Computed values

Within ωB97M-V/SMD//B3LYP-D4, H3O⁺-assisted In–As bond oxidation by H2O2 in aqueous solution for the In(OH)2(H2O)-AsH2 cluster model of InAs (nonconcerted oxidation, 3 additional explicit H₂O, 1 M preformed etchant complex) (remark: this method missed its lab check; probably too high, as this functional overestimates saddles with a long O-O bond; includes the metal's uptake of water; the metal may hold too few waters) is found to have a Gibbs energy of the first transition state relative to the separated reactants (As-O forms and O-O breaks, 25 °C) of 48.6 kJ/mol. The reaction Al-O + H2 → Al-H + H-O of one molecule with one Al-O bond in amorphous Al3O3N network (for one typical Al–O bond of length 1.79 Å, Al bound to 2 O and 2 N, departing O bound to 3 Al, Al–O–Al angles of 119° and 139° to this bond) was studied in PBE0-D3(BJ) on r2SCAN+rVV10 geometries (remark: barely checked against measurements; a learned potential made the glass; other bonds change too; probably about 0.2 eV too low, to judge by coupled cluster on molecules; the search is unsure in glasses with a metal; the attacked bond doesn't fully break), where its transition-state energy (relative to the free gas and the empty glass) equals 2.51 eV.